First-principles data

GaGeSb (space group P-3m1) by HSE12 -> density of states N(E) averaged over approximately E_F ± 0.4 eV 0.044 states/eV per atom
Cr3Ni (space group Pm-3n), Zn_Ni defect, 1 in 8 by optB88-vdW -> density of states N(E) averaged over approximately E_F ± 0.4 eV 1.341 states/eV per atom
CeTeF (space group P4/nmm) by MS-B86bl -> density of states N(E) averaged over approximately E_F ± 0.4 eV 1.075 states/eV per atom, spin polarisation in the vicinity of the Fermi level 99.25 %, maximum local spin moment 0.950 Bohr magnetons
MgHf2In3 (space group Cmmm), Li_Mg defect, 1 in 6 by r²SCAN -> density of states N(E) averaged over approximately E_F ± 0.4 eV 0.341 states/eV per atom
Ti (space group C2/m) by r2SCAN+SOC -> density of states N(E) averaged over approximately E_F ± 0.4 eV 1.262 states/eV per atom
SrZn2In (space group R3m) by r2SCAN+D3(BJ)-ATM -> density of states N(E) averaged over approximately E_F ± 0.4 eV 0.436 states/eV per atom
Hf2WSi3C6 (space group P3m1), Vac_C⁰ defect (site 3 of 6), 36-atom cell by GGA-PBEsol -> density of states N(E) averaged over approximately E_F ± 0.4 eV 0.288 states/eV per atom
Nb3TiC2Sn2 (space group P3m1) by r2SCAN+SOC -> density of states N(E) averaged over approximately E_F ± 0.4 eV 0.505 states/eV per atom
Hf5Ge3 (space group P63/mcm), In_Hf defect (8-fold site), 1 in 20 by DFT-LDA -> density of states N(E) averaged over approximately E_F ± 0.4 eV 0.561 states/eV per atom
MgPd7Sb2As2 (space group C2/m), Pb_As defect, 1 in 8 by r2SCAN+rVV10+SOC -> density of states N(E) averaged over approximately E_F ± 0.4 eV 0.432 states/eV per atom
α-WP2 by DFT-LDA -> density of states N(E) averaged over approximately E_F ± 0.4 eV 0.325 states/eV per atom
Pt5In (space group C2/m) by HSE -> density of states N(E) averaged over approximately E_F ± 0.4 eV 0.669 states/eV per atom
Ti5Si3 (space group P63/mcm), Cu_Ti defect (15-fold site), 1 in 20 by HSEsol -> density of states N(E) averaged over approximately E_F ± 0.4 eV 0.412 states/eV per atom
Ta2Nb4As3P3 (space group Imm2), Vac_As⁰ defect (site 1 of 3), 48-atom cell by DFT-LDA -> density of states N(E) averaged over approximately E_F ± 0.4 eV 0.340 states/eV per atom
Co4InSe8 (space group I-4m2) by DFT-LDA -> density of states N(E) averaged over approximately E_F ± 0.4 eV 0.726 states/eV per atom
BaPd5Au7 (space group C2) by HSE -> density of states N(E) averaged over approximately E_F ± 0.4 eV 0.300 states/eV per atom
Mn2FeSn3 (space group Cmmm), Cd substituting for Sn (site 1 of 2), 1 in 18 by rev-vdW-DF2 -> density of states N(E) averaged over approximately E_F ± 0.4 eV 0.680 states/eV per atom, spin polarisation in the vicinity of the Fermi level -31.81 %, net magnetic moment of the simulation cell (spin only) 37.86 Bohr magnetons, maximum local spin moment 2.597 Bohr magnetons
Sc3NiGa3Si2 (space group P31m) by DFT-LDA -> density of states N(E) averaged over approximately E_F ± 0.4 eV 0.451 states/eV per atom
Ti2Ag (space group I4/mmm), Si substituting for Ti, 1 in 18 by DFT-LDA -> density of states N(E) averaged over approximately E_F ± 0.4 eV 0.844 states/eV per atom
Ag5Al6 (space group C2/m), Ge_Al defect (next to 2 Ag and 10 Al), 1 in 18 by r²SCAN -> density of states N(E) averaged over approximately E_F ± 0.4 eV 0.280 states/eV per atom
Ti2V2GeSi (space group P4mm), Hf_V defect, 1 in 8 by r²SCAN -> density of states N(E) averaged over approximately E_F ± 0.4 eV 0.598 states/eV per atom
HfZr2CoNi2Al3 (space group Amm2) by GGA-PBEsol -> density of states N(E) averaged over approximately E_F ± 0.4 eV 0.689 states/eV per atom, highest Gamma-point phonon wavenumber of the calculated cell 339.1 cm⁻¹, formation energy referenced to the P-62m phases of Zr3CoNi2Al3 and Hf3CoNi2Al3 0.090 meV atom⁻¹
Bi4As3 (space group R-3m) by r²SCAN -> density of states N(E) averaged over approximately E_F ± 0.4 eV 0.506 states/eV per atom
michenerite (PdBiTe), Vac_Te⁰ defect, 24-atom cell by HSE -> density of states N(E) averaged over approximately E_F ± 0.4 eV 0.383 states/eV per atom